DFT results

With r²SCAN, we obtain for FeNiP (P-62m) a net magnetic moment of 0.00 μB per atom. Calculations on GdNO3 (Aem2) with r2SCAN+rVV10 yield a net magnetic moment of 0.00 μB per atom. With r2SCAN+rVV10, we obtain for Ba16CS32Sn7 (P1) a net magnetic moment of 0.00 μB per atom. Calculations on Fe13Sb3 (Pm-3m) with r²SCAN yield a net magnetic moment of 2.15 μB per atom. With r²SCAN, we obtain for NdTaO4 (C2/c) (remark: 4f moments left out) a net magnetic moment of 0.00 μB per atom. With r²SCAN, we obtain for C2Nb3Sn (P63/mmc) a net magnetic moment of 0.00 μB per atom. Calculations on Sc2TiPt3 (P4/mmm) with r2SCAN+rVV10 yield a net magnetic moment of 0.00 μB per atom. With r²SCAN, we obtain for Ga3Ho2Ir (Cm) (remark: 4f moments left out) a net magnetic moment of 0.00 μB per atom.